DFT (r2SCAN) predicts that a Sb_Bi center in BiCuSr (P-6m2, #187) (1 in every 8 substituted) has an a of 4.564 Å, a cell length c of 4.632 Å, an average distance from the impurity site to the 3 nearest atoms of 2.568 Å and a per-atom volume change ΔV/V0 of -0.780 %. hybrid DFT (HSE06) gives Au4CaPd2 (101) (I4/mmm, #139) (film 4.2 angstroms in thickness) a calculated VBM–CBM gap of 0.0 eV.